DFT results

Calculations on an ordered monolayer of the phosphonic acid C10H6F17O3P (R-PO(OH)2 → RPO3H* + H*, R = 1H,1H,2H,2H-perfluorodecyl, H* on a surface anion) on (1̄11) face of bare monoclinic HfO₂ with BEEF-vdW on rev-vdW-DF2 geometries (remark: not checked against measurements; a small difference, which magnifies errors; at one density or more, protons moved, so the layer isn't quite the equation's product) yield a reaction energy per added molecule (on going from 2.29 to 3.44 per nm², negative if favourable) of -2.3 eV.
Calculations on gaseous WH2F (name: fluorodihydridotungsten) with PBE0-D3(BJ)//ωB97X-D3(BJ) (remark: not checked against measurements) yield a vertical ionization energy of 8.77 eV, an adiabatic ionization energy of 8.54 eV, a vertical electron affinity of 0.61 eV, an adiabatic electron affinity of 1.05 eV and an anion vertical detachment energy of 1.77 eV.
With r2SCAN meta-GGA, we obtain for a Ga atom (bonded to 4 O; to 5 O without the defect; 2.14 Å from the defect) at an O vacancy (charge +2; the missing O was bonded to 4 Ga; nearest metals Ga at 1.9 Å, Ga at 2.1 Å, Ga at 2.2 Å, Ga at 2.4 Å and Ga at 3.6 Å) in a-GaZnO (Ga:Zn = 5:1) (remark: such values missed their lab check; a learned potential made the glass) a quadrupole coupling C_Q of ⁷¹Ga of 14.3 MHz and a field-gradient asymmetry η of 0.64.
With scalar-relativistic ωB97M-V, we obtain for an isolated pair of neutral Tc and Hg atoms (lowest electronic state found, relative to the separate atoms) (remark: not checked against measurements) an interaction energy (0.4 Å apart) of 7819.0 eV, an interaction energy (0.45 Å apart) of 5446.2 eV, an interaction energy (0.5 Å apart) of 3887.7 eV, an interaction energy (0.6 Å apart) of 2136.0 eV, an interaction energy (0.7 Å apart) of 1240.9 eV and an interaction energy (0.8 Å apart) of 732.7 eV.
With RPBE//rev-vdW-DF2, we obtain for the reaction SiH2OC(CF3)(CHC(CF3)(O))* → hfac* + SiH2* on Ru(0001) (hfac: hexafluoroacetylacetonate) an activation barrier from the adsorbed reactant of 0.43 eV.
With one-shot HSE06 on r2SCAN+rVV10 orbitals and geometries, we obtain for a free-standing (10-10) film of 6 cation layers cut from wurtzite (P63mc) GaN (2×1 cell, with 2 NH3 taken up on each face per 33 Å² cell) (remark: not checked against measurements; sensitive to the arrangement of H) a change in ionisation energy from the bare film (from the bulk band edge, mean of both faces) of -0.72 eV.
Calculations on gaseous RhO(OH)2 (name: dihydroxooxorhodium) with ωB97X-D3(BJ) yield a shortest Rh-O distance (center to ligand) of 1.645 Å, a longest Rh-O distance (center to ligand) of 1.846 Å, a smallest O-Rh-O angle of 116 degrees and a largest O-Rh-O angle of 122 degrees.
With TASK, we obtain for Sn on Ga's site near the interface of amorphous HfO2 on amorphous InGaZnO4 (3.3 Å into the amorphous InGaZnO4 from interface 1, at a site bonded to 4 O) (remark: one site in one model; shallow levels aren't counted; includes a wider rearrangement of the stack) a stable charge across the gap of amorphous InGaZnO4 of 1 e.
Calculations on the reaction 2 Co(CH2CHCH2)(CO)3(g) + SiHCl3(g) → Co2Si(s) + C2H4(g) + 2 C2H2(g) + 6 CO(g) + 3 HCl(g) with rev-vdW-DF2 (remark: this method missed its lab check, putting depositions too far uphill) yield an electronic reaction energy of 10.65 eV, a reaction free energy with each gas at 1 bar (200 °C) of 3.77 eV, a reaction free energy with each gas at 1 bar (300 °C) of 2.49 eV and a reaction free energy with each gas at 1 bar (400 °C) of 1.22 eV.
Calculations on the third intermediate in the aqueous cleavage of the Si-N bond of Si(NH2)3-N(SiH3)2 (a cluster model of silicon nitride) by NH2OH (by its O) (3 further explicit waters, etchant at 1 mol/L, associative path; at this point: adduct) with B3LYP-D4/C-PCM yield a Si-N distance (bond to the leaving group) of 1.849 Å.
With LAK ΔSCF on r2SCAN geometries, we obtain for a Ga atom (neighbours O at 1.80, 1.88, 1.88 and 1.92 Å; nearest metal In at 2.91 Å) in amorphous indium gallium zinc oxide with an atomic ratio of In:Ga:Zn = 5:1:3 (pristine, quenched model 1) (remark: not checked against measurements; a learned potential made the glass) a core-level Ga 2p binding-energy shift (relative to its element's mean in the defect-free film) of 0.17 eV.
Calculations on thermal AB-cycle ALD of NbSi₂ (A = Nb(CH₃)₃Cl₂, B = SiH₄) on Si-terminated NbSi₂(101̄2) (doses: 10 Pa for 2 s then 100 Pa for 10 s, with 5 s purges) with a mean-field microkinetic model on rev-vdW-DF2 (worse than guessing on published processes) (remark: this model missed its lab check; the model has no sink for the precursor's carbon, so any that stays limits growth; some by-products' volatility is assumed; saturation is unsure, as dense layers rebuild the surface; no growth of NbSi2, with solid SiC favoured; that may be false, as this functional puts deposition too far uphill; not yet steady) yield a net Nb growth per cycle (400 °C) of 0.00 atoms/nm² and a net Si growth per cycle (400 °C) of 0.00 atoms/nm².
Calculations on a single interstitial Au atom in a-Ti₄₂C₁₇N₄₁ (initially placed in the largest voids and relaxed, averaged over sites) with r2SCAN meta-GGA (remark: not checked against measurements; a learned potential made the glass) yield a solution energy (against bulk Au) of 1.36 eV.
Calculations on gaseous Ir(dmae) (name: (2-dimethylaminoethoxo)iridium) with ωB97M-V//ωB97X-D3(BJ) (remark: a ground state's spin is unsure) yield a change in the anion's energy on relaxing from the neutral's geometry of -0.46 eV.
Calculations on a C interstitial (Cᵢ) in CuAu-ordered GaAlAs₂ (P4̄m2) (alloy with an ordered atomic arrangement) with r2SCAN meta-GGA yield a distance from the C atom to its nearest neighbour, As (charge +1) of 1.80 Å, a distance from the C atom to its nearest neighbour, As (charge 0) of 1.85 Å, a distance from the C atom to its nearest neighbour, As (charge -1) of 1.96 Å and a distance from the C atom to its nearest neighbour, Ga (charge -2) of 1.96 Å.
Calculations on a Zn atom (bonded to 5 O; 2.59 Å from the defect) at interstitial H (charge -1; as a hydroxyl; nearest metals Ga at 2.4 Å, Zn at 2.6 Å, Ga at 2.6 Å, Ga at 2.6 Å and In at 2.9 Å) in amorphous In-Ga-Zn oxide (In:Ga:Zn = 2:1:1) with LAK on r2SCAN geometries (remark: such values missed their lab check; a learned potential made the glass; the structure isn't a minimum in HSE06; metals trap two of the electrons, and in HSE06 such forms are almost never as stable as charge +1; includes a lasting rearrangement of the glass) yield a quadrupole coupling C_Q of ⁶⁷Zn of -25.9 MHz.
With PBE0-D3(BJ)//ωB97X-D3(BJ), we obtain for the protonolysis reaction SnCl₄(g) + HCOOH(g) → Sn(HCOO)Cl₃(g) + HCl(g) a reaction enthalpy at 298 K of 36.8 kJ/mol.
With r2SCAN+rVV10, we obtain for C on S's site beside a vacancy of S in the same plane in free-standing monolayer 2H-MoS2 (remark: such values missed their lab check) a transition level above valence band (-1/-2) of 2.18 eV, a transition level below conduction band (-1/-2) of -0.41 eV and a transition level relative to the vacuum level (-1/-2) of -3.98 eV.
Calculations on the appearance of F⁺ from gaseous CF₃CH₂CHF₂ under electron impact (co-products: CF₃CH₂CHF + 2 e⁻) (parent molecule: 1,1,1,3,3-pentafluoropropane) with B2GP-PLYP-D3(BJ)//ωB97X-D3(BJ) (remark: this method's mean absolute error is over its lab check's limit) yield a thermochemical threshold energy at 0 K of 22.36 eV.
In the lab, PtSi (Pnma) shows a work function of 4.97 eV. With RPBE//rev-vdW-DF2, we obtain for the (102) surface of PtSi (Pnma) (outer planes as cut: Pt/Si/Pt/Pt at depths of 0.0/0.1/0.7/1.3 Å, axes: 5.7 × 3.6 × 6.0 Å) (remark: not checked against measurements) a work function of 4.51 eV.
With HSE06 (partly with r2SCAN force constants) + T-matrix and Boltzmann transport, we obtain for Li on In's site in bixbyite In2O3 (Ia-3) (C2-symmetric In site, charge -2, no free-carrier scattering, 1e20 defects/cm³) (remark: the same calculation in r2SCAN missed its lab check on dopants that give free carriers; the change in the bonds probably reaches beyond the atoms calculated; rough, as an atom is too loosely held to be harmonic) a lattice thermal conductivity at 300 K (with only the defect's mass change) of 12.2 W/(m K).
Calculations on interstitial O₂ in a-InGaZnO₄ (cooling rate 3 K/ps) (mean over sites next to voids) with DD-PBE0 (remark: a learned potential made the glass; not checked against measurements, and a related check on crystals missed) yield a transition level below conduction band (0/-2) of 0.94 eV, a transition level below conduction band (0/-1) of 1.05 eV and a transition level below conduction band (-1/-2) of 0.83 eV.
Calculations on an In atom (bonded to 6 O; 3.96 Å from the defect) at an O vacancy (charge +2; the missing O was bonded to 2 In and 1 Ga; nearest metals In at 2.1 Å, Ga at 2.4 Å, In at 2.8 Å, In at 3.1 Å and In at 3.5 Å) in a-InGaO (In:Ga = 3:1) with r2SCAN meta-GGA (remark: such values missed their lab check, which had only other elements; a learned potential made the glass; includes a lasting rearrangement of the glass) yield a quadrupole coupling C_Q of ¹¹⁵In of -149 MHz and a field-gradient asymmetry η of 0.53.
Calculations on the reaction O-Mo(NtBu)2(NMe2)* + NH3 → O-Mo(NtBu)2(NH2)* + HNMe2 (co-reactant's ligand exchange; following O-H* + Mo(NtBu)2(NMe2)2 → O-Mo(NtBu)2(NMe2)* + HNMe2; the grafted Mo is bonded to one O of the surface) on α-cristobalite SiO2(101) with 4.9 single silanols per nm² (1.63 nm² cell) with ωB97M-V//r2SCAN+rVV10 (remark: r2SCAN+rVV10 missed its lab check on barriers; a higher saddle may lie on the way; a lower path may exist) yield an activation barrier (from the adsorbed state) of 1.12 eV, a transition-state energy (relative to the separated reactants) of 0.53 eV and a reverse barrier (from the adsorbed products) of 0.88 eV.
With HSE06 hybrid DFT, we obtain for a C dopant on an O site (C(O)) in monoclinic zirconium dioxide (charge +1, spin 1/2, on the O site with 3 Zr at a mean 2.09 Å, about C1 symmetry, nucleus: Zr with 6 O at 2.05 to 2.30 Å and 1 C at 2.50 Å, 2.5 Å from the atom with the most spin) (remark: this charge is never the stable one) a quadrupole coupling eQVzz/h of ⁹¹Zr of -31.7 MHz, a field-gradient asymmetry η of 0.68, a net spin on the atom (in its Voronoi cell) of 0.094 electrons, a net s spin on the atom (in its PAW sphere) of 0.014 electrons, a net p spin on the atom (in its PAW sphere) of 0.005 electrons and a net d spin on the atom (in its PAW sphere) of 0.057 electrons.
With r2SCAN ΔSCF on r2SCAN+rVV10 geometries, we obtain for a surface Co atom (bonded to 9 Co, and to Br of the adsorbate; 0.1 Å above the adsorbate-free surface's top heavy atom; one of 3 alike) beside reacted HBr (split into Br (on Co) and H (on Co)) on clean Co(0001) surface (adsorbate coverage of 1.19 per nm²) (remark: its calibration, in a metal, may not carry over; other products may be lower; about the mean of a spin-split line) a core-level Co 2p3/2 binding energy (from the Fermi level, calibrated to one measured line) of 778.27 eV.
Calculations on a single gas-phase pair of neutral Cs and W atoms (collision: head-on, energy: CM frame, electronic state: lowest found) with scalar-relativistic Hartree-Fock (remark: not checked against measurements; lacks spin-orbit coupling, which matters here) yield a distance of closest approach (at 1 eV) of 2.799 Å, a distance of closest approach (at 3 eV) of 2.366 Å, a distance of closest approach (at 10 eV) of 1.951 Å, a distance of closest approach (at 30 eV) of 1.633 Å and a distance of closest approach (at 100 eV) of 1.305 Å.
With DFT (PBEsol), we obtain for a 4-atom Mo cluster on bare β-Mo2N(001) (lowest form found, unreacted with the surface) (remark: the same calculation in r2SCAN+rVV10 missed its lab check; rests on an intact structure that is metastable against reacting with the surface) an energy to detach one atom as an isolated adatom of 1.62 eV and an energy to split into adsorbed clusters of 2 and 2 atoms of 2.15 eV.
With transition-state theory on r2SCAN+rVV10, we obtain for the reaction AlMe2(OiPr) → AlMe(OiPr)* + Me* (AlMe2(OiPr) = isopropoxodimethylaluminium) at a full inhibitor layer of acetic acid (bound by AcOH → C2H3O2* + ½ H2; 6.7 per nm²) on clean Cu(111) surface (1.48 nm² supercell, gas pressure 10 Pa) (remark: not checked against measurements; a higher saddle may lie on the way; an unconfirmed saddle; the inhibitors move aside, over an unknown barrier; with estimated vibrations) a log10 of the prefactor of the reaction from the adsorbed state in s⁻¹ (250 °C) of 13.1 and a log10 of the rate constant of the reaction from the adsorbed state in s⁻¹ (250 °C) of 3.4.
Calculations on the acid dissociation [HfF(OH)(H₂O)₅]²⁺ ⇌ [HfF(OH)₂(H₂O)₄]⁺ + H⁺ in water with ωB97M-V/C-PCM//B3LYP-D4 with no outer waters and a literature proton hydration energy (remark: the same calculation in ωB97M-V/SMD missed its lab check) yield a pKa at 25 °C of -7.9.
Calculations on Fe in place of Ti paired with a vacancy of O at the head-to-tail 90° domain wall on (101) in tetragonal PbTiO3 (charge +1, defect at (0.5, 0.5, 0.5) and (0.5, 0, 0.5) of the non-polar parent's cell, one defect per 89 Å² of wall) with r2SCAN+rVV10 yield a shortest bond of Fe (at its best place at the wall) of 1.87 Å, a Bader charge of Fe (at its best place at the wall) of 1.75 e, a magnetic moment of Fe (at its best place at the wall) of 3.98 μB, a shortest bond of Fe (in its preferred domain) of 1.84 Å, a Bader charge of Fe (in its preferred domain) of 1.74 e and a magnetic moment of Fe (in its preferred domain) of 3.97 μB.
Calculations on a Ga vacancy with added 2 H near the interface of amorphous SiO2 on amorphous InGaZnO4 (model 2) (in the amorphous InGaZnO₄, 2.4 Å away from interface 1) with HSE06 hybrid DFT (remark: one site in one model; a metastable level; the defect moves or rebonds away from this site; includes a wider rearrangement of the stack; this method missed its lab check) yield a transition level above valence band of amorphous InGaZnO4 (+3/+2) of 1.25 eV, a transition level above valence band of amorphous InGaZnO4 (+2/+1) of 1.17 eV and a transition level above valence band of amorphous InGaZnO4 (+1/0) of 2.04 eV.